According to GAM, KIrTe2 (P-3m1) (remark: doubtful) has a directional harmonic mean hole mass ⟨1/mh*⟩⁻¹ of 0.816 m_0.
According to r2SCAN meta-GGA, monoclinic Ag3InP2O8 (C2/m) has a directional harmonic mean hole mass ⟨1/mh*⟩⁻¹ of 3.359 m_0.
According to DFT (PBEsol), tetragonal Mg3Hg2Se5 (I-4m2) (+0.75% (001) biaxial strain) has a directional harmonic mean hole mass ⟨1/mh*⟩⁻¹ of 0.273 m_0, a strain energy of 0.351 meV per atom and a ⟨σ∥⟩ (tension positive) of 0.280 GPa.
At the MS-B86bl level, monoclinic Hf2TiSiO8 (P2/m) (at 3 GPa) shows a directional harmonic mean hole mass ⟨1/mh*⟩⁻¹ of 1.891 m_0.
According to DFT (PBEsol), monoclinic SiO2 (C2) (remark: doubtful) has a directional harmonic mean hole mass ⟨1/mh*⟩⁻¹ of 4.682 m_0.
At the N12 level, orthorhombic C14H8Se2 (Pbca) (at 4 GPa) shows a directional harmonic mean hole mass ⟨1/mh*⟩⁻¹ of 1.062 m_0.
According to DFT-LDA, orthorhombic F (Fmmm) (at 4 GPa) has a directional harmonic mean hole mass ⟨1/mh*⟩⁻¹ of 1.253 m_0.
At the HSE06 hybrid DFT level, trigonal Ga6P2AsSb3 (P3m1) (remark: doubtful: the gap is so narrow that the bands may be inverted) shows a directional harmonic mean hole mass ⟨1/mh*⟩⁻¹ of 0.125 m_0.
At the r2SCAN+D3(BJ) level, trigonal Ga3AlPAs3 (P3m1) shows a directional harmonic mean hole mass ⟨1/mh*⟩⁻¹ of 0.212 m_0.
According to DFT (PBEsol), trigonal SiSn (P3m1) has a directional harmonic mean hole mass ⟨1/mh*⟩⁻¹ of 0.100 m_0.
At the TM level, orthorhombic Ta3V3N10 (Amm2) (+1% (001) biaxial strain) shows a directional harmonic mean hole mass ⟨1/mh*⟩⁻¹ of 0.476 m_0.
At the r2SCAN meta-GGA level, hexagonal InGaO3 (P6_1) (under uniaxial strain of -2% in the [0001] direction) (remark: doubtful) shows a directional harmonic mean hole mass ⟨1/mh*⟩⁻¹ of 5.231 m_0.
According to r2SCAN meta-GGA, trigonal WInO4 (P-3m1) (-1% (10-10) biaxial strain) (remark: doubtful) has a directional harmonic mean hole mass ⟨1/mh*⟩⁻¹ of 3.203 m_0.
According to DFT-LDA, triclinic C18H12F4 (P-1) (remark: doubtful) has a directional harmonic mean hole mass ⟨1/mh*⟩⁻¹ of 0.577 m_0.
According to r2SCAN+rVV10, triclinic Sn3Ge3Cl16 (P1) (under uniaxial strain of +1.5% in the [100] direction) has a directional harmonic mean hole mass ⟨1/mh*⟩⁻¹ of 1.229 m_0, a strain energy of 0.519 meV per atom and a uniaxial stress (tension positive) of 0.425 GPa.
According to vdW-DF-cx, monoclinic K2BaCd2Se4 (C2/m) (remark: doubtful) has a directional harmonic mean hole mass ⟨1/mh*⟩⁻¹ of 0.850 m_0.
According to r2SCAN+D3(BJ), monoclinic C6H18Cl4P2Si (P2_1/c) (at 0.5 GPa) (remark: doubtful) has a directional harmonic mean hole mass ⟨1/mh*⟩⁻¹ of 3.180 m_0.
At the WC level, cubic CsVCl6 (F-43m) (remark: doubtful) shows a directional harmonic mean hole mass ⟨1/mh*⟩⁻¹ of 3.070 m_0.
At the DFT-LDA level, orthorhombic GaS (Cmcm) shows a directional harmonic mean hole mass ⟨1/mh*⟩⁻¹ of 0.368 m_0.
According to TASK, orthorhombic MgSiN2 (Pna2_1) (under uniaxial strain of +0.8% in the [001] direction) has a directional harmonic mean hole mass ⟨1/mh*⟩⁻¹ of 1.438 m_0.
According to DFT (PBEsol), rhombohedral LaScAl2O6 (R32) has a directional harmonic mean hole mass ⟨1/mh*⟩⁻¹ of 0.994 m_0.
At the DFT-LDA level, rhombohedral SrLa2SnO6 (R-3) (lattice fixed to that of CaLa2SnO6) shows a directional harmonic mean hole mass ⟨1/mh*⟩⁻¹ of 1.040 m_0.
At the r2SCAN meta-GGA level, orthorhombic Al5As4Sb (Imm2) shows a directional harmonic mean hole mass ⟨1/mh*⟩⁻¹ of 0.340 m_0.
At the r2SCAN meta-GGA level, In2Ga3As5 (Imm2) shows a directional harmonic mean hole mass ⟨1/mh*⟩⁻¹ of 0.076 m_0.